Simulation summary

With r²SCAN, we obtain for Be₄Na₄AsP₃ (space group Imm2) a mean distance from As to its 3 nearest neighbours of 2.176 Å.
With HSE06, we obtain for Fe₂AsPTe₂ (space group P1̄) a mean distance from As to its 3 nearest neighbours of 2.312 Å.
With r²SCAN+D3(BJ), we obtain for orpiment (As₂S₃) a mean distance from As to its 3 nearest neighbours of 2.277 Å.